ωB97M-V//PBE0-D3(BJ) run on gas-phase reaction SeBr → Se + Br finished: bond dissociation enthalpy at 298 K = 215.1 kJ/mol, Gibbs energy of reaction at 298 K and 1 bar = 187 kJ/mol, Gibbs energy of reaction at 500 K and 1 bar = 167 kJ/mol, Gibbs energy of reaction at 700 K and 1 bar = 147 kJ/mol
HSE06 on r2SCAN geometries run on amorphous Ga2O3, O atom (bonded to 3 Ga; 1.74 Å from the defect) at an O vacancy holding two H (charge +2; as one H on metal and a hydroxyl; the missing O was bonded to 3 Ga; nearest metals Ga at 1.8 Å, Ga at 1.9 Å, Ga at 2.4 Å, Ga at 3.1 Å and Ga at 3.5 Å) (remark: such values missed their lab check; a learned potential made the glass) finished: quadrupole coupling C_Q of ¹⁷O = 5.50 MHz
HSE06+rVV10 on r2SCAN+rVV10 geometries run on one Cr atom on free-standing monolayer 1H-MoSe2 with a vacancy of one Mo and three of its Se neighbours (cut from the upper face), where it lands from above, in a periodic sheet of 77 atoms finished: highest filled level relative to the vacuum (on the atom's side) = -5.74 eV, lowest empty level relative to the vacuum (on the atom's side) = -4.77 eV
harmonic transition-state theory on rev-vdW-DF2 run on the reaction CO* → C* + O* on Ru(10-11) (remark: this method missed its lab check on barriers) finished: log10 of the forward rate constant in s⁻¹ (200 °C) = -3.3, log10 of the forward rate constant in s⁻¹ (300 °C) = -0.5, log10 of the forward rate constant in s⁻¹ (400 °C) = 1.4, log10 of the backward rate constant in s⁻¹ (300 °C, per site at unit coverages) = -6.7, log10 of the reaction probability per collision from the gas (300 °C) = 0.0